Computed values

* subsurface interstitial P under the Sc-terminated ScSi(010) surface, axes c < a < b, 1.7 P atoms/nm², most stable site 2.15 to 4.3 Å deep: rev-vdW-DF2 vibrational frequency of P in the fixed host (lowest of three modes) 330 cm⁻¹, vibrational frequency of P in the fixed host (middle of three modes) 338 cm⁻¹, vibrational frequency of P in the fixed host (highest of three modes) 381 cm⁻¹
* transition state for diffusion of P into the Si/Ti-terminated C54-TiSi2(131) surface, axes a < b < c, 1.4 P atoms/nm², between its most stable site up to 2.15 Å deep and that 2.15 to 4.3 Å deep: rev-vdW-DF2 (remark: the saddle leads to a state with a displaced host atom) vibrational frequency of P in the fixed host (lower of two modes across the path) 292 cm⁻¹, vibrational frequency of P in the fixed host (higher of two modes across the path) 407 cm⁻¹